Simulation summary

Crystal	Case	Functional	Remark	Transition level below conduction band (0/-1) [eV]	Transition level above valence band (0/-1) [eV]
single N-for-O substitution in a low-density model of amorphous InGaZnO4 at 5.24 g/cm³	at an O site originally bonded to Ga at 1.81 Å, Ga at 1.86 Å, Zn at 2.00 Å	HISS	a learned potential made the glass; not checked against measurements, and a related check on crystals missed; a single hole may be bound too weakly; one site in one model	0.31	3.16